Task: estimate the r2SCAN result for CoFeY2Si4 (space group Amm2).
Answer: volume 16.4 Å³ per atom